1. AlN (10-10) surface, otherwise clean, reaction SiH4(g) + NH2* → NH(SiH3)* + H2(g) (exchange with a surface group; the two bonds swap partners) at a surface Al atom, co-adsorbed H on an adjacent N, slab supercell with 1.23 nm² surface area per side: r2SCAN+rVV10 (remark: other bonds change too) Bader charge of the reacting N atom at the transition state -1.80 e, Bader charge of the reacting Si atom at the transition state 2.86 e
2. transition state of the gas-phase ligand exchange Ir(acac)(cod) + AlI3 → Ir(cod)I + Al(acac)I2, singlet path, step 2 of 2; acac: acetylacetonate, cod: 1,5-cyclooctadiene: ωB97X-D3(BJ) Ir-O internuclear distance for the bond broken in going from reactants to products 2.18 angstrom, Mayer bond order of the Ir–O bond broken in the reaction 0.25, Al-I internuclear distance for the bond broken in going from reactants to products 2.58 angstrom, Mayer bond order of the Al–I bond broken in the reaction 0.84, r_Ir–I (bond formed during the reaction) 2.72 angstrom, MBO of the Ir–I bond that forms in the reaction 0.46